Simulation summary

Our DFT code (PBEsol) predicts that 22 nm As-doped Si (6×10²⁰ cm⁻³) on B-doped Si (3×10¹⁸ cm⁻³) after annealing at 1250 °C for 0.031 s with 0.5 times the interstitial concentration has a drive-in of 5.47 nm, a sheet resistance of 256 Ω/sq, a slope at the junction of 0.783 nm/decade and an active dopant at the surface of 20.5 10¹⁹ cm⁻³.

VASP (LDA) predicts that 30 nm of Si with 5×10²⁰ cm⁻³ As on 6×10¹⁷ cm⁻³ In, after 0.002 s at 1250 °C with 5 times the interstitials has a drive-in of 3.09 nm, a sheet resistance of 177 Ω/sq, a slope at the junction of 0.442 nm/decade and an active dopant at the surface of 27.9 10¹⁹ cm⁻³.